DFT-PBE run on La2Ni7As4 in Pmn21 finished: unit cell dimension a = 3.958 Å, unit cell dimension b = 9.483 Å, c lattice constant = 10.80 Å
DFT-r2SCAN run on Cu2CdSnO4 in I4mm finished: unit cell dimension a = 5.543 Å, c lattice constant = 6.634 Å, density ρ = 6.879 g/cm3, mean nearest-neighbor separation = 2.048 Å
PBE+D3(BJ) run on Bi5SbSe4Te5 in Cm, +1.2% biaxial strain in the (001) plane finished: unit cell dimension a = 22.39 Å, unit cell dimension b = 4.312 Å, c lattice constant = 10.89 Å, density ρ = 7.513 g/cm3, mean nearest-neighbor separation = 2.968 Å, minimum first-shell distance around Sb = 2.982 Å
DFT-r2SCAN run on TaNb2B2 in P4/mbm finished: unit cell dimension a = 6.195 Å, c lattice constant = 3.304 Å, density ρ = 10.18 g/cm3, mean nearest-neighbor separation = 2.235 Å, minimum first-shell distance around Ta = 2.524 Å, maximum first-shell Ta–neighbour separation r_max = 2.816 Å
DFT-PBE run on YScO3 in P2/m, +0.5% biaxial strain in the (001) plane finished: unit cell dimension a = 5.831 Å, unit cell dimension b = 3.605 Å, c lattice constant = 6.037 Å, density ρ = 4.763 g/cm3, mean nearest-neighbor separation = 2.147 Å, minimum first-shell distance around O = 2.030 Å; vs measured: unstrained YScO3 (perovskite, Pnma): density = 4.931 g/cm³ (from unit-cell volume)
DFT-PBE run on Fe3CoNi2 in C2/m, +3% biaxial strain in the (001) plane finished: unit cell dimension a = 8.101 Å, unit cell dimension b = 3.710 Å, c lattice constant = 9.889 Å, density ρ = 8.226 g/cm3, mean nearest-neighbor separation = 2.465 Å, minimum first-shell distance around Ni = 2.469 Å
DFT-PBE run on Al3As2Sb in I-4m2, -1% biaxial strain in the (001) plane finished: unit cell dimension a = 4.130 Å, c lattice constant = 17.82 Å, density ρ = 3.853 g/cm3, mean nearest-neighbor separation = 2.522 Å, minimum first-shell distance around Sb = 2.636 Å, maximum first-shell Sb–neighbour separation r_max = 2.636 Å
PBE+D3(BJ) run on MoTaTe4 in P-6m2, at 3 GPa finished: unit cell dimension a = 3.512 Å, c lattice constant = 13.13 Å, density ρ = 9.320 g/cm3, mean nearest-neighbor separation = 2.729 Å, average Ta-site bond length (6 nearest neighbors) = 2.754 Å
DFT-PBEsol run on Nb3Al5 in Pmmm, +0.75% biaxial strain in the (001) plane finished: unit cell dimension a = 3.865 Å, unit cell dimension b = 4.052 Å, c lattice constant = 8.251 Å, density ρ = 5.316 g/cm3, mean nearest-neighbor separation = 2.752 Å, minimum first-shell distance around Al = 2.705 Å
DFT-PBEsol run on Si5C4Sn in R3m, at 10 GPa finished: unit cell dimension a = 3.176 Å, c lattice constant = 43.23 Å, density ρ = 4.052 g/cm3, mean nearest-neighbor separation = 1.873 Å, minimum first-shell distance around Sn = 2.076 Å, maximum first-shell Sn–neighbour separation r_max = 2.076 Å
DFT-PBE run on Ga3AlP2As2 in Pm finished: unit cell dimension a = 5.613 Å, unit cell dimension b = 3.976 Å, c lattice constant = 7.960 Å, density ρ = 4.186 g/cm3, mean nearest-neighbor separation = 2.405 Å, lattice angle β of the conventional cell = 90.03 deg
DFT-PBEsol run on BiSbS3 in R3m, at 8 GPa finished: unit cell dimension a = 3.710 Å, c lattice constant = 25.41 Å, density ρ = 7.020 g/cm3, mean nearest-neighbor separation = 2.609 Å, average S-site bond length (6 nearest neighbors) = 2.611 Å